Calculated properties

r²SCAN gives TbCuSb2 (space group P4/nmm) a NN Cu–Sb separation of 2.65 Å, a dNN(Sb–Sb) of 3.01 Å and a NN Tb–Sb separation of 3.16 Å. r²SCAN + spin-orbit coupling gives KNaCuP (space group P21/m) an energy separation of the spin-split valence bands of 0.00 meV, a valence-band spin-splitting coefficient α of 0.00 eV Å, a magnitude of the conduction-band spin splitting of 0.00 meV and a spin-splitting strength α in the conduction band of 0.00 eV Å. r²SCAN predicts that BaRh12B6 (space group R-3m) has a density of states at the Fermi level of 0.78 per eV per atom. r²SCAN+rVV10 shifted to the HSE06 gap predicts that C6H6CeNO8S (space group P-1) has an absorption threshold for vertical transitions at α = 1 μm⁻¹ of 2.83 eV, a calculated offset of the absorption onset above the band gap of 0.01 eV, an absorption threshold for vertical transitions at α = 10 μm⁻¹ of 5.46 eV, a direct-transition absorption coefficient α(589 nm) of 0.00 per μm and an ideal PCE at 0.5 μm absorber thickness (direct transitions only) of 3.9 %. r²SCAN predicts that Sr3Zn2Al4 (space group C2/m) has an absorption cross section per particle volume (C_abs/V) for a small sphere immersed in water, 400 to 700 nm of 19 μm²/μm³ and an absorption cross section per particle volume (C_abs/V) for a small sphere immersed in water, 700 to 1350 nm of 5.8 μm²/μm³. r²SCAN gives Co5Ga6 (space group Immm) a NN Co–Ga separation of 2.43 Å. r²SCAN+rVV10 gives La4SiPTe2 (space group P2/m) a volume per atom of 31.4 Å³ per atom. r²SCAN+rVV10 predicts that C15H13N3O5SZn (space group P-1) has a magnitude of e²qQ/h at the S site of 5.29 MHz and a highest NQR transition frequency for S of 3.00 MHz. r²SCAN gives CaPtNpO6 (space group P-31c) a mean Bader charge on calcium atoms of 1.66 e, a mean Bader charge on platinum atoms of 1.62 e, a mean Bader charge on neptunium atoms of 2.77 e and a mean Bader charge on oxygen atoms of -1.01 e. r²SCAN+rVV10 predicts that Cs2KAmBr6 (space group Fm-3m) has an E above hull of 39 meV atom⁻¹, a cohesive energy of the solid of 3.36 eV per atom, a crystallographic density Dx of 4.19 g/cm^3 and a ΔHf (incl. SOC) of -1.973 eV per atom. r²SCAN predicts that Pd4Pt3Cu2 (space group C2/m) has a calculated band gap in the presence of spin-orbit coupling of 0.00 eV. r²SCAN gives Ba7Rh(BO3)6 (space group R-3) an onset of opposite-spin states below the top of the valence band of 0.16 eV and a width of the fully spin-polarized energy window above the CBM of 2.08 eV.